Compound; Space group; Case; Method; Remark; Result
HfZrO4; Pc, monoclinic; F_O-V_O associate, polar orthorhombic phase, Hf and Zr in alternate (001) planes, charge -3, on the O site with 2 Hf at 2.04 to 2.13 Å and 1 Zr at 2.17 Å and the O site with 2 Zr at 2.04 to 2.16 Å and 1 Hf at 2.13 Å, atom: Zr with 5 O at 2.21 to 2.75 Å, 1 F at 2.23 Å and 1 Zr at 3.04 Å, 1.7 Å from the defect; r²SCAN ΔSCF; such values missed their lab check, which had only other elements; "Zr 3d BE shift vs. pristine crystal -3.52 eV; initial-state contribution to the Zr 3d core-level shift relative to the perfect crystal -2.14 eV; final-state term of the Zr 3d CLS (referenced to the defect-free bulk) -1.38 eV"
orthorhombic Hf0.5Zr0.5O2(100)/amorphous SiO2 stack; -; "Zr atom (bonded to 7 O at 2.03 to 2.50 Å; 3.0 Å from the defect's centre; 3.6 Å into the orthorhombic Hf0.5Zr0.5O2 from the interface) at interstitial H (charge +1; 4.0 Å into the orthorhombic Hf0.5Zr0.5O2 from the interface) in a stack"; HSE06 ΔSCF; "atoms' shifts narrowly missed their lab check; one small model of the interface; the alloy is an ordered stand-in"; change in the same atom's Zr 3d binding energy on introducing the defect 0.20 eV
baddeleyite (ZrO2); -; Ge_Zr-O_i associate, charge -2, on the O site with 3 Zr at 2.05 to 2.16 Å, atom: Zr with 8 O at 2.06 to 2.48 Å, 1.9 Å from the defect; HSE06 ΔSCF on r²SCAN geometries; such values missed their lab check, which had only other elements; Zr 3d BE shift vs. pristine crystal -0.69 eV
amorphous ZrO2 on amorphous Al2O3; -; "Zr atom (bonded to 5 O at 2.04 to 2.48 Å; 2.5 Å from the defect's centre; 2.0 Å into the amorphous ZrO2 from the interface) at an O vacancy (charge 0; 3.1 Å into the amorphous ZrO2 from the interface) in a stack"; PBEsol ΔSCF on HSE06 geometries; "atoms' shifts narrowly missed their lab check; one small model of the interface; includes a wider rearrangement of the stack"; "change in the same atom's Zr 3d binding energy on introducing the defect -1.41 eV; initial-state component of the Zr 3d CLS vs. the same atom in the defect-free cell -0.74 eV; ΔEB^final(Zr 3d), screening term only, vs. the same atom without the defect -0.67 eV"
(010)-oriented monoclinic ZrO2 between two (001)-oriented TiN electrodes with O added at an areal density of 5.5 nm⁻²; -; "Zr atom (bonded to 6 O at 2.05 to 2.15 Å; 3.5 Å from the defect's centre; 3.4 Å into the monoclinic ZrO2(010) from the electrode's outer plane) at La on Zr's site (2.8 Å into the monoclinic ZrO2(010) from the electrode's outer plane) in a stack"; PBEsol ΔSCF on r²SCAN geometries; "atoms' shifts narrowly missed their lab check; one small model of the interface; includes a wider rearrangement of the stack; without the defect, a final state screened by an electron from the metal, up to 1 eV under the poorly screened one; a final state screened by an electron from the metal, up to 1 eV under the poorly screened one"; "change in the same atom's Zr 3d binding energy on introducing the defect -0.23 eV; initial-state component of the Zr 3d CLS vs. the same atom in the defect-free cell -0.41 eV; ΔEB^final(Zr 3d), screening term only, vs. the same atom without the defect 0.18 eV"
a-ZrO2 on a-SiO2; -; "Zr atom (bonded to 6 O at 1.95 to 2.21 Å; 0.1 Å into the amorphous ZrO2 from the interface) in a stack"; HSE06 ΔSCF; "atoms' shifts narrowly missed their lab check; one small model of the interface"; Zr 3d chemical shift from the average binding energy in the bulk-like region of the amorphous ZrO2 0.08 eV